First-principles data

YSc2Ti3B12 (P6/mmm)
functional: r²SCAN
theoretical energy band gap: 0.00 eV

MnCs₃O₃ (P2₁/c)
functional: r2SCAN+U
theoretical energy band gap: 2.08 eV

Nb₃ZrO₆ (P6₃22)
functional: r²SCAN
theoretical energy band gap: 0.00 eV

RuZn5 (Immm)
functional: GGA-PBEsol
theoretical energy band gap: 0.00 eV

Li₂GeAs₂ (Fdd2)
functional: DD-r2SCANH with spin-orbit coupling
theoretical energy band gap: 1.62 eV

AlLu₃SrSiO₉ (P2₁/c)
functional: HSE
theoretical energy band gap: 5.86 eV

Ti23MoN25Br12F11 (Pmm2)
functional: r2SCAN+rVV10
theoretical energy band gap: 0.55 eV

HfMgN₂ (I4₁/amd)
functional: HSE
theoretical energy band gap: 1.79 eV

Al₂SiAs₂Se₂ (P4̄2m)
functional: DD-RSH-CAM with spin-orbit coupling
theoretical energy band gap: 1.39 eV

dicalcium stannate (Pmc2₁)
functional: HSE
theoretical energy band gap: 4.49 eV
experiment: Ca2SnO4 (Pbam): band gap 5.05 eV

TiHfBa₂O₆ (Fm3̄m)
functional: r²SCAN
theoretical energy band gap: 2.90 eV
experiment: BaHf0.5Ti0.5O3 (alloy, amorphous): optical gap 4.6 eV (film, direct allowed transition fit, spectroscopic ellipsometry)

AlFeBP₃O₁₂ (P3̄)
functional: PBE0
theoretical energy band gap: 4.99 eV

CuO (P21/c)
functional: r2SCAN+U
theoretical energy band gap: 1.51 eV

MoHf₆N₇ (R3̄)
functional: r²SCAN
theoretical energy band gap: 0.00 eV

Ti₈Ga₈Ac₈Sr₇BaO₄₈ (F4̄3m)
functional: PBE0
theoretical energy band gap: 5.61 eV

HfB₂O₅ (P1), start: r²SCAN
functional: GW (G₀W₀@r2SCAN)
theoretical energy band gap: 7.38 eV

Ta₂SiTe₄ (P2₁/c)
functional: HSE
theoretical energy band gap: 0.27 eV

Mo₃Ti₂HfSi₁₂ (C222)
functional: r²SCAN
theoretical energy band gap: 0.00 eV

YNiSi2 (Cmcm)
functional: r²SCAN
theoretical energy band gap: 0.00 eV

TaLiSF₄ (P4/nmm)
functional: r2SCANh
theoretical energy band gap: 4.93 eV

ThVO4Br (Cmcm), start: r²SCAN
functional: GW (G₀W₀@r2SCAN)
theoretical energy band gap: 4.06 eV

Mg₆Ca₃Ge₂Si₃ (P6₃/m)
functional: HSE
theoretical energy band gap: 0.52 eV

NaLiMg₂AlP₃O₁₂ (Iba2)
functional: HSE
theoretical energy band gap: 7.07 eV

Sn₃PbTe₄ (Pm3̄m)
functional: HSE
remark: without spin-orbit coupling
theoretical energy band gap: 0.21 eV

SrMo4O8 (P-1)
functional: HSE
theoretical energy band gap: 0.96 eV

CaCuVO4(OH) (P212121)
functional: HSE
theoretical energy band gap: 3.66 eV

Al₂Au₂Sr₃O₅ (I2₁3)
functional: G0W0 with spin-orbit coupling
theoretical energy band gap: 2.87 eV

NiCoFe₄ (P4/mmm)
functional: r²SCAN
theoretical energy band gap: 0.00 eV

V₄S₇ (P3̄)
functional: HSE
theoretical energy band gap: 0.69 eV

In₂HgTe₃Se (P3m1)
functional: HSE
theoretical energy band gap: 0.00 eV

WHo₆N₆F₆ (R3̄)
functional: r²SCAN
remark: 4f levels left out
theoretical energy band gap: 2.23 eV

Zn₄K₁₀Ge₄Se₃S₁₄ (R3m)
functional: HSE
theoretical energy band gap: 2.95 eV